{"compound": "tetragonal Ba2SrSnO", "space_group": "P4/mmm, #123", "method": "MS-B86bl", "computed bandgap [eV]": 0.0}